Computed values

Mg2HgSe3(33-1) surface [Cc]
functional: DFT-r2SCAN
surface energy γ: 0.41 J m-2

Ge3Te2Se [P3m1], (11-20) surface
functional: r2SCAN+rVV10
surface energy γ: 0.48 J m-2

Mn3Al2Si3O12 garnet
functional: r2SCAN+U, with HSE06's ε∞
static dielectric constant κ: 12.6
measured: static permittivity = 7.6 (spessartite garnet)

Nb3Sb2Te5 [I-43m]
functional: r2SCANh
volume: 23.9 Å^3/atom

Ce2Co12P7(12-31) surface [P-6]
functional: DFT-r2SCAN
r2SCAN molecular adsorption energy of H2: -0.55 eV

Cs4Cu3F10(10-1) surface [C2/m]
functional: r2SCAN+U+rVV10
surface energy γ: 0.37 J m-2

WNiP [P-62m], (11-21) surface
functional: DFT-r2SCAN
remark: on the NiP side of (11−21), S next to W, H to Ni and W
adsorption energy ΔE_ads of H2S dissociated into neighboring fragments, calculated with r2SCAN: -2.99 eV

Ni3Cu2Al [P-3m1]
functional: PBEsol, from the Fermi surface
directionally averaged Drude plasma energy: 3.38 eV

Ba3Sc(CO3)F7 [Cmcm]
functional: r2SCAN+rVV10
formation enthalpy: -3.71 eV/atom

TiCu3 [Pmmn]
functional: DFT-r2SCAN
volume: 12.7 Å^3/atom

cubic Laves phase CaPt2(211) surface
functional: DFT-PBEsol
surface energy γ: 1.55 J m-2

NiAs-type niobium monosulfide
functional: DFT-r2SCAN
K_0: 187 GPa